When MnRhP (space group P-62m) is calculated with r²SCAN, the elastic modulus c11 is 287 GPa, the elastic modulus c12 is 128 GPa, the elastic modulus c13 is 113 GPa, the elastic modulus c33 is 252 GPa and the elastic modulus c44 is 75.6 GPa.
We ran r²SCAN on Cr3N (space group C2221) and found that its elastic modulus c44 is 93.8 GPa, its elastic modulus c55 is 117 GPa and its elastic modulus c66 is 83.6 GPa.
When La2Cu2O5 (space group C2/c) is calculated with r²SCAN, the elastic modulus c46 is 2.0 GPa.
When Sr3Ge2P4 (space group P21/c) is calculated with r²SCAN+rVV10, the elastic modulus c46 is 10.5 GPa.
When La3PdAg2 (space group Cmmm) is calculated with r²SCAN, the elastic modulus c44 is 13.8 GPa, the elastic modulus c55 is 18.0 GPa and the elastic modulus c66 is 11.6 GPa.
We ran r²SCAN on Ba3In4Ge2 (space group C2/m) and found that its elastic modulus c44 is 26.4 GPa, its elastic modulus c55 is 19.1 GPa, its elastic modulus c66 is 31.0 GPa, its elastic modulus c15 is -9.6 GPa, its elastic modulus c25 is -3.7 GPa and its elastic modulus c35 is -8.9 GPa.
When Ga3AsTeSe2 (space group Cm) is calculated with r²SCAN+rVV10, the elastic modulus c44 is 36.1 GPa, the elastic modulus c55 is 23.6 GPa, the elastic modulus c66 is 16.7 GPa, the elastic modulus c15 is -9.5 GPa, the elastic modulus c25 is 3.0 GPa and the elastic modulus c35 is -13.7 GPa.
When WRh6Sb (space group P4/mmm) is calculated with r²SCAN, the elastic modulus c11 is 420 GPa, the elastic modulus c12 is 189 GPa, the elastic modulus c13 is 175 GPa, the elastic modulus c33 is 381 GPa, the elastic modulus c44 is 135 GPa and the elastic modulus c66 is 179 GPa.
When MgV2O4 (space group P-1) is calculated with r²SCAN+U, the elastic modulus c11 is 279 GPa, the elastic modulus c12 is 91.0 GPa, the elastic modulus c13 is 65.8 GPa, the elastic modulus c22 is 327 GPa, the elastic modulus c23 is 107 GPa and the elastic modulus c33 is 237 GPa.
We ran r²SCAN on Cu4Ga3AlSe8 (space group P1) and found that its elastic modulus c11 is 96.8 GPa, its elastic modulus c12 is 57.1 GPa, its elastic modulus c13 is 56.3 GPa, its elastic modulus c22 is 113 GPa, its elastic modulus c23 is 41.7 GPa and its elastic modulus c33 is 113 GPa.
We ran r²SCAN on SrHCl (strontium hydride chloride) (space group P4/nmm) and found that its elastic modulus c11 is 80.9 GPa, its elastic modulus c12 is 21.9 GPa, its elastic modulus c13 is 29.7 GPa, its elastic modulus c33 is 60.5 GPa, its elastic modulus c44 is 28.5 GPa and its elastic modulus c66 is 30.0 GPa.
When La2PBr2 (space group P-3m1) is calculated with r²SCAN+rVV10, the elastic modulus c11 is 72.2 GPa, the elastic modulus c12 is 25.0 GPa, the elastic modulus c13 is 15.9 GPa, the elastic modulus c33 is 33.5 GPa, the elastic modulus c44 is 11.0 GPa and the elastic modulus c14 is -1.5 GPa.
We ran r²SCAN+U on NiMn(SeO4)2 (space group P-3m1) and found that its elastic modulus c11 is 186 GPa, its elastic modulus c12 is 90.0 GPa, its elastic modulus c13 is 60.4 GPa, its elastic modulus c33 is 109 GPa, its elastic modulus c44 is 17.7 GPa and its elastic modulus c14 is -1.2 GPa.
When HfTi3O8 (space group P-1) is calculated with r²SCAN, the elastic modulus c11 is 336 GPa, the elastic modulus c12 is 55.1 GPa, the elastic modulus c13 is 148 GPa, the elastic modulus c22 is 231 GPa, the elastic modulus c23 is 146 GPa and the elastic modulus c33 is 374 GPa.
We ran r²SCAN on TiV2Se4 (space group C2/m) and found that its elastic modulus c11 is 124 GPa, its elastic modulus c12 is 35.8 GPa, its elastic modulus c13 is 42.5 GPa, its elastic modulus c22 is 128 GPa, its elastic modulus c23 is 57.8 GPa and its elastic modulus c33 is 135 GPa.
We ran r²SCAN on SrRu2Si2 (space group Fddd) and found that its elastic modulus c11 is 124 GPa, its elastic modulus c12 is 76.3 GPa, its elastic modulus c13 is 118 GPa, its elastic modulus c22 is 226 GPa, its elastic modulus c23 is 86.0 GPa and its elastic modulus c33 is 213 GPa.